Calculated properties

At the PET-MAD-S 1.6 (machine-learned potential) level, the (100) surface of orthorhombic perovskite lanthanum gallium oxide (8.3-Å-thick slab) shows a surface formation energy of 1.34 J/m2.
According to PBE+D3, neutral interstitial F in sodium tetrafluoroaurate(III) (#140) (supercell of 24 atoms) has a net spin magnetisation per cell of 0.965 Bohr magnetons and a largest local spin magnetic moment μ_spin of 0.324 Bohr magnetons.
According to r²SCAN+rVV10, the (11-20) surface of BGaN2 (#156) (5.7-Å-thick slab) (remark: doubtful: it includes the strain energy of another functional's geometry) has a surface formation energy of 0.46 J/m2.
According to SevenNet-l3i5 (machine-learned potential), a neutral missing F atom in calcium difluoride (#225) (F-rich limit, 48-atom supercell) has a defect formation energy of 6.55 eV.
At the PBE+D3(BJ) level, W2Se3S (Cm) shows a cell length a of 11.26 Å, a length of lattice vector b of 6.499 Å, a lattice constant c of 7.344 Å and a β (conventional cell) of 120.4 °.
At the HSE06 level, a neutral missing Zn atom in zinc indium selenide (#82) (35-atom supercell at -1% (001) epitaxial strain) (remark: doubtful) shows a net spin magnetisation per cell of 2 Bohr magnetons.
At the PBE level, ordered Cd0.5Zn0.5O (#160) shows an average volume per atom of 14.5 Å³/atom.
At the PBEsol level, the (100) surface of Ga3P2As (I-4m2) (3.9 Å film) shows an ionisation energy of 5.31 eV.
When SiO2 (phase not stated) is measured, the band gap is 9.0 eV (indirect). At the B3LYP level, coesite (silicon dioxide) (#15) shows a calculated widest band gap in the vicinity of the Fermi level of 8.052 eV and a calculated electronic gap between occupied and empty levels of 8.052 eV.
At the PBE level, Cd2MgOS3Zn (#6) shows a bulk modulus B_0 of 45 GPa.
According to PET-MAD-S 1.6 (machine-learned potential), the (100) surface of zirconium vanadium silicide ZrVSi (#129) (9.2-Å-thick slab) has a surface formation energy of 2.58 J/m2.
At the LAK level, a neutral Ag vacancy (next to 8 Ag and 5 Cu) in Ag2Cu2Al (I4mm) (25-atom cell, from the pure elements) (remark: doubtful: it includes the strain energy of another functional's geometry) shows a defect formation energy of 0.38 eV.
According to PET-OMat-S (machine-learned potential), the (100) surface of VCoB2 (I-4m2) (7.4 Å film) has a surface formation energy of 3.53 J/m2.
According to PBEsol, a (001) slab of intermetallic CoPd (parent-cubic {311} orientation, thickness of about 9 Å, with replacement of the outermost palladium by iridium) has an average DOS within approximately ±0.2 eV of the Fermi level of 1.425 states/eV per atom, a spin polarisation in the vicinity of the Fermi level of -41.33 % and a largest local spin magnetic moment μ_spin of 1.811 Bohr magnetons.
At the HSEsol level, the (10-10) surface of Pb3SeTe2 (#164) (15.5-Å-thick slab) shows an ionisation energy of 4.93 eV.
At the PBEsol level, the (0001) surface of SnO2 (P3221) (10.4 Å film) shows a mean nearest-neighbour distance of 1.946 Å, a slab thickness d between the centres of the outermost atoms of 8.211 Å and a minimum interatomic distance of 1.923 Å.
According to WC, a neutral N vacancy (site 1 of 2) in β-Si3N4 (P63/m) (28-atom cell) (remark: doubtful) has a net spin magnetisation per cell of 0.482 Bohr magnetons and a largest local spin magnetic moment μ_spin of 0.127 Bohr magnetons.
According to rigid-ion Morse (force field), ordered Sn0.5Ge0.5O2 (#14) has an average volume per atom of 10.6 Å³/atom.
According to PET-OMat-S (machine-learned potential), As2Ga3In3P3Sb (#6) has an average volume per atom of 26.1 Å³/atom.
At the HSE06@PBE level, the (010) surface of digallium tritelluride (#9) (19.3-Å-thick slab) shows a calculated min. direct gap of 1.574 eV.
At the PBE level, Zr2CuSe4 (Fd-3m) shows a calculated band-gap energy of 0.00 eV.
According to r2SCAN, the lanthanum yttrium aluminum oxide La2YAlO6 (#4) has an E_form of -3.73 eV/atom.
As measured, Bi (phase not stated) has a mean surface energy of 0.55 J/m² (523 K, approximate value). According to PBEsol, the (11-20) surface of rhombohedral elemental bismuth (13.7-Å-thick slab) (remark: doubtful: it includes the strain energy of another functional's geometry) has a surface formation energy of 0.48 J/m2.
According to LDA, the (11-20) surface of titanium monophosphide (#194) (6.9-Å-thick slab) (remark: doubtful: it includes the strain energy of another functional's geometry) has a surface formation energy of 2.07 J/m2.